Calculated properties

Crystal; Space group; System; Method; Remark; Result
SiHF2 adsorbed on Mo(321); -; -; rev-vdW-DF2; -; "shortest F-Mo distance (adsorbate F, surface Mo) 2.29 Å; shortest Si-Mo distance (adsorbate Si, surface Mo) 2.50 Å; shortest H-Mo distance (adsorbate H, surface Mo) 1.86 Å; maximum F-Si bond length within the adsorbate 1.73 Å; r(Si–H) within the adsorbate 1.68 Å"
the gas-phase dissociative electron attachment e⁻ + NiCl2(PH3) → NiCl(PH3)⁻ + Cl; -; -; PBE0-D3(BJ)//ωB97X-D3(BJ); "not checked against measurements; the double hybrid and the other functionals disagree"; thermochemical threshold E_th(0 K) 1.96 eV
amorphous InGaZnO4 (cooled at 3 K/ps); -; "O atom (neighbours Ga at 1.96 Å (which has 5 O), Zn at 2.04 Å (4 O), Zn at 2.10 Å (5 O), In at 2.17 Å (6 O); 2.57 Å from the defect) at interstitial H (charge 0; as H on metal; nearest metals Zn at 1.7 Å, Zn at 1.8 Å, Ga at 2.9 Å, Zn at 3.4 Å and Zn at 3.5 Å)"; LAK on r²SCAN geometries; "a learned potential made the glass; this form is never the stable one in HSE06"; "isotropic component of the ¹⁷O hyperfine tensor -15.1 MHz; smallest-magnitude principal value of the ¹⁷O hyperfine tensor -4.4 MHz; ¹⁷O hyperfine tensor eigenvalue of second-largest magnitude -4.6 MHz; principal ¹⁷O HFCC (largest in magnitude) -36.3 MHz"
Ge(110) surface with Cl termination; -; "reaction SiH2Cl2(g) + Cl* → H* + SiHCl3(g) (exchange with a surface group; the two bonds swap partners) at a surface Ge atom, in-plane supercell area 1.36 nm²"; r²SCAN+rVV10; includes the strain of a crowded layer; "ΔE_ZPE of the intrinsic activation barrier (adsorbed state → TS) -0.02 eV; ΔE_ZPE of the TS with respect to the separated reactants -0.01 eV; zero-point vibrational energy (ZPVE) correction to the adsorption energy of the reactant before it reacts 0.01 eV; ZPE correction to the reaction energy, separated reactants → separated products -0.01 eV"
monoclinic ZrO2; P21/c; interstitial Ru, in the lowest form on its migration path; HSE06; "a rival form or path lies close; the supercell may bias an open shell's anisotropy; not checked against measurements"; "lowest diagonal component of the elastic dipole tensor in its principal axes, for charge state +4 and a Fermi level at the valence band edge (positive if it swells the crystal) 0.0 eV; intermediate principal component of the defect elastic dipole in charge state +4, Fermi energy at the valence-band maximum, positive for a defect that expands the host 21.2 eV; maximum eigenvalue of the elastic dipole tensor P_ij for q = +4 and E_F = E_VBM (positive = expansive) 28.5 eV"
aqueous scission of the silicon–oxygen bond in Si(OSiH3)2(OCH3)-OSiH3 (a molecular model for SiO2) by HF in the presence of H3O⁺; -; microsolvated by 3 additional H2O, c(preassociated etchant) = 1 mol/L, associative path; LC-ωPBE-D3(BJ)/SMD//B3LYP-D4; this method missed its lab check; ΔG(separated reactants → product complex) at 25 °C 24.3 kJ/mol
amorphous In-Ga-Zn oxide (In:Ga:Zn = 1:2:1); -; "O atom (neighbours Ga at 1.93 Å (which has 4 O), In at 2.18 Å (5 O), In at 2.24 Å (6 O), In at 2.24 Å (5 O); 2.46 Å from the defect) at an O vacancy holding one H (charge +1; as H on metal; the missing O was bonded to 1 In, 2 Ga and 1 Zn; nearest metals Ga at 1.8 Å, In at 2.0 Å, Ga at 2.5 Å, Zn at 2.6 Å and Ga at 3.7 Å)"; LAK ΔSCF on r²SCAN geometries; "not checked against measurements; a learned potential made the glass; without the cell's charged background, about 0.2 eV higher per unit of positive charge"; XPS chemical shift ΔE_b of the O 1s level relative to its mean in the defect-free film 0.94 eV
an isolated pair of neutral Co and Hg atoms; -; lowest electronic state found, head-on collision, by centre-of-mass energy; scalar-relativistic CCSD(T); "not checked against measurements; less sure, as one determinant describes the pair poorly"; "classical turning point at 30 eV 1.425 Å; classical turning point at 100 eV 1.132 Å; classical turning point at 300 eV 0.884 Å"
CH2C(CH2)NC(CH2)N* decomposition to CH2C(CH2)N* + CH2CN* on an Ni-terminated δ-Ni2Si(100) slab with axes labelled so that b < a < c; -; -; r²SCAN+rVV10//rev-vdW-DF2; not checked against measurements; energy of reaction with all species adsorbed separately -0.62 eV
amorphous In-Ga-Zn oxide (In:Ga:Zn = 2:1:3); -; "In atom (bonded to 5 O; 3.08 Å from the defect) (the lower in shift of 2 such) at an O vacancy holding one H (charge -1; as H on metal; the missing O was bonded to 1 In, 2 Ga and 1 Zn; nearest metals Ga at 1.3 Å, In at 1.7 Å, Zn at 2.7 Å, Ga at 3.1 Å and Zn at 3.3 Å)"; r2SCAN; "not checked against measurements; a learned potential made the glass; metals trap two of the electrons, and in HSE06 such forms are almost never as stable as charge +1; without the cell's charged background, about 0.2 eV higher per unit of positive charge; with the core hole its sign may differ"; "initial-state contribution to the In 1s binding energy shift from the average over In atoms in the defect-free film -0.04 eV; initial-state contribution to the In 1s binding energy shift, referenced to the same atom with no defect present -0.20 eV"
bare Ru(0001); -; reaction MoOF4 → MoF4* + O*, 1.01 nm² cell; optB88-vdW//r²SCAN+rVV10; "r2SCAN+rVV10 missed its lab check on barriers; a lower path may exist; a structure isn't fully relaxed; an unconfirmed saddle"; saddle-point energy relative to the isolated reactants -1.50 eV
amorphous ternary oxide containing indium and zinc in a mole ratio of 1 to 3; -; "O atom (bonded to 1 In and 3 Zn; 3.15 Å from the defect) at interstitial H (charge -1; as H on metal; nearest metals Zn at 1.7 Å, Zn at 1.7 Å, In at 2.6 Å, Zn at 2.8 Å and Zn at 3.0 Å)"; LAK on r²SCAN geometries; "such values missed their lab check; a learned potential made the glass; usually not the lowest form at this charge; includes a lasting rearrangement of the glass"; NQCC C_Q for ¹⁷O -1.83 MHz
an isolated pair of neutral Ni and Pd atoms; -; lowest electronic state found, spin-unrestricted; scalar-relativistic r²SCAN; -; "number of spin-up minus spin-down electrons with the atoms 0.3 Å apart 0.00; number of spin-up minus spin-down electrons with the atoms 0.35 Å apart 0.00; number of spin-up minus spin-down electrons with the atoms 0.4 Å apart 0.00; number of spin-up minus spin-down electrons with the atoms 0.45 Å apart 0.00; number of spin-up minus spin-down electrons with the atoms 0.6 Å apart 0.00; number of spin-up minus spin-down electrons with the atoms 0.7 Å apart 0.00"
monoclinic hafnium(IV) oxide; P2_1/c; interstitial Au atom, charge +2, spin 1/2, about Ci symmetry, nucleus: O with 1 Au at 2.09 Å and 3 Hf at 2.13 to 2.26 Å, 2.09 Å from the atom with the most spin, mean of 2 alike; PBEsol on HSE06 geometries; this charge is never the stable one; "isotropic ¹⁷O HFCC -32.3 MHz; ¹⁷O anisotropic HFCC A_aniso (A∥ = A_iso + 2A_aniso) -22.0 MHz; nuclear quadrupole coupling constant of ¹⁷O -5.29 MHz; Voronoi spin population of the atom 0.133 electrons"
aqueous Si-C hydrolysis of low-k OSG (cluster model SiF3-CH3); -; no further explicit waters, etchant at 1 mol/L, direct path with no adduct; PBE0-D3(BJ)/SMD//B3LYP-D4; this method missed its lab check; "free energy of the pre-reaction complex with respect to the isolated reactants at 25 °C 13.1 kJ/mol; Gibbs energy of the transition state relative to the separated reactants (Si-O forms, Si-C breaks and H transfer, 25 °C) 187.2 kJ/mol; ΔG(separated reactants → product complex) at 25 °C -55.1 kJ/mol"
HF + Zr(OH)3(OHf(OH)3) → HfF(OH)3 + Zr(OH)4 (in water); -; 1 M undissociated species in pure water, implicit solvent only; ωB97M-V/C-PCM//B3LYP-D4; checked against only a few measurements; reaction Gibbs energy Δ_rG at 25 °C -48.9 kJ/mol
the aqueous cleavage of the Si-N bond of Si(NHSiH3)3-NH2 (a cluster model of silicon nitride) by HF with H3PO4; -; 3 further explicit waters, etchant at 1 mol/L, its parts already together, associative path; B3LYP-D4/C-PCM; "this method missed its lab check; ωB97M-V's Si-N barriers are far below those from measured etch rates"; G(top) − G(bottom) at 25 °C for the two points that set the ωB97M-V barrier 71.2 kJ/mol
4H-carborundum; -; Zn substitutional on Si, 4H polytype, charge -1, spin 1/2, on the hexagonal site of Si, about Cs symmetry, nucleus: Si with 4 C at 1.86 to 1.90 Å, 1.86 Å from the atom with the most spin, mean of 2 alike; r²SCAN on HSE06 geometries; -; Voronoi spin population of the atom 0.004 electrons
gas-phase dissociative electron attachment e⁻ + As(NMe2) → As⁻ + NMe2; -; -; PBE0-D3(BJ)//ωB97X-D3(BJ); "not checked against measurements; a ground state's spin is unsure"; thermochemical threshold E_th(0 K) 1.41 eV
bare alpha-Al2O3 (0001); -; "surface Al atom (bonded to H and 3 O; 0.3 Å above the adsorbate-free surface's top heavy atom) beside intact adsorbed trisilylamine, θ = 0.73 nm⁻²"; PBEsol ΔSCF on r²SCAN+rVV10 geometries; "its lab check passed, but had no case like this; its calibration, in a metal, may not carry over; at best metastable, as a reacted form is lower"; Al 2p3/2 BE (vs. E_vac of the adsorbate-free surface, one-point calibration to experiment) 78.16 eV
Zr-substituted R3m InGaZnO4 (Ga-site fraction 6.25%, dopant density 7.7×10²⁰ cm⁻³); -; Ga/Zn layer-ordered crystal, periodic neutral dopants, pristine r2SCAN cell, no SOC; LAK on r²SCAN geometries; the same calculation in HSE06 missed its lab check; "Fermi level relative to the valence band maximum 2.989 eV; blue shift of the absorption edge 1.019 eV; electron optical effective mass 0.402 m_e; Drude plasma frequency 1.62 eV"
Sc-doped, O-deficient tetragonal Hf0.5Zr0.5O2 (P42/nmc) with Sc on 6.25% of cation sites and compensating vacancies on 1.56% of O sites; -; σ = 0, single SQS configuration, Hf15Zr15Sc2O63; HSE06; not checked against measurements; mean optical dielectric constant 4.56
amorphous multicomponent oxide with In, Ga and Zn cations in a mole ratio of 3:1:2; -; O atom (neighbours Ga at 1.95 Å (which has 5 O), In at 2.06 Å (5 O), In at 2.10 Å (6 O)), quenched structure 1, no defects, broadening of 1 eV, energy axis shifted so the ZnO peak matches experiment; r²SCAN with a full core hole; "such values missed their lab check; a learned potential made the glass"; "onset energy of the oxygen K-edge NEXAFS spectrum at the 0.25 Mb level 531.58 eV; centre of gravity of the oxygen K-edge X-ray absorption spectrum over 528–548 eV 538.31 eV; oxygen K-edge absorption peak energy (1st of 2 peaks) 534.7 eV; energy of the 2nd of 2 peaks in the O K-edge XANES 540.0 eV"
anatase TiO2 supercell of 16 formula units with 1 Ti replaced by Ba and 1 O vacancy; -; most stable configuration found, fully relaxed cell, P1 symmetry; DD-PBE0 on r²SCAN+rVV10 geometries; "not checked against measurements; the anatase cell is partly reconstructed"; theoretical band gap 3.66 eV
gas-phase dissociation MoCp2Me2 → MoCp2Me + CH3; -; -; B2GP-PLYP-D3(BJ)//ωB97X-D3(BJ); not checked against measurements; bond dissociation energy at 0 K 2.01 eV
single gas-phase pair of neutral Ni and Sn atoms; -; lowest potential curve found, separated-atom asymptote set to zero; scalar-relativistic LDA; not checked against measurements; "interaction energy at a separation of 1.3 Å 35.50 eV; interaction energy at a separation of 1.4 Å 21.03 eV; interaction energy at a separation of 1.5 Å 11.48 eV; interaction energy at a separation of 1.6 Å 5.332 eV; interaction energy at a separation of 1.8 Å -1.063 eV; interaction energy at a separation of 2 Å -3.447 eV"
CaF2-type nickel disilicide; -; Cd substitutional on Ni; PBEsol; not checked against measurements; diagonal component of the isotropic elastic dipole tensor, P_11 = P_22 = P_33 (positive for lattice expansion) 21.1 eV
wet-etch step in which aqueous H3O⁺ hydrolyzes the Si-C bond of a Si(OH)3-CH2SiH3 cluster representing SiC or SiCO; -; 1 M etchant, +3 explicit H2O, dissociative route; r²SCAN-D4/SMD//B3LYP-D4; "this method missed its lab check; probably too high, as the hydronium must stay beside the bond"; ΔG(separated reactants → product complex) at 25 °C -44.1 kJ/mol
TaI(g) + e⁻ → Ta⁻(g) + I(g); -; -; CCSD(T)//ωB97X-D3(BJ); "not checked against measurements; includes a large, rough spin-orbit shift; a ground state's spin is unsure; an atom's spin-orbit lowering may be too small"; thermochemical threshold E_th(0 K) 2.31 eV
wurtzite zinc monoxide; -; vacancy–Ga complex (V_Zn–Ga_Zn), +1 charge state, spin-1, near-Cs symmetry; PBEsol on HSE06 geometries; -; "combined contribution of all gallium atoms to the net spin magnetisation 0.00 electrons; combined contribution of all oxygen atoms to the net spin magnetisation 1.73 electrons; combined contribution of all zinc atoms to the net spin magnetisation 0.27 electrons"
bixbyite diindium trioxide; -; Si–N complex (Si_In–N_O), charge +3, C1 symmetry, local vibrational mode: the 3rd highest of 6; HSE06 at r²SCAN's lattice; its lab check passed, but had no case like this; harm. freq. 756 cm⁻¹
gaseous MoCpCl(CO)⁺; -; doublet, cation of: carbonylchloro(cyclopentadienyl)molybdenum; ωB97X-D3(BJ); a ground state's spin is unsure; "Mo partial atomic charge (Hirshfeld) 0.58 e; cyclopentadienyl Hirshfeld charge q(Cp) 0.36 e; Cl partial atomic charge (Hirshfeld) -0.07 e; net Hirshfeld charge on coordinated CO 0.12 e; Hirshfeld spin population on the Mo atom 0.91; Hirshfeld spin density on the cyclopentadienyl ligand 0.07"